First-principles data

Task: estimate the PBE0-D3(BJ) on r2SCAN+rVV10 geometries result for one Kr atom in ZrSiO4 in the amorphous state (remark: not checked against measurements; a learned potential made the glass).
Answer: binding energy at the deepest site in the host (free gas as zero, negative if bound, median across 5 cells) 0.53 eV

Q: What does r2SCAN+rVV10 give for one Ne atom in amorphous Sc2O3 (remark: not checked against measurements; a learned potential made the glass)?
A: The binding energy at the deepest site in the host (free gas as zero, negative if bound, median across 5 cells) is 0.75 eV and the solution energy E_sol including ZPE at the lowest-energy site (vs. the free gas, negative = bound, median of 5 cells) is 0.78 eV.

Task: estimate the rev-vdW-DF2 on r2SCAN+rVV10 geometries result for one N2 molecule in amorphous GeSe (remark: not checked against measurements; a learned potential made the glass).
Answer: binding energy at the deepest site in the host (free gas as zero, negative if bound, median across 5 cells) 0.24 eV

Q: What does rev-vdW-DF2 on r2SCAN+rVV10 geometries give for one N2 molecule in Y2O3 in the amorphous state (remark: not checked against measurements; a learned potential made the glass; in some cells counted from a lower form of the glass)?
A: The binding energy at the deepest site in the host (free gas as zero, negative if bound, median across 5 cells) is 0.34 eV.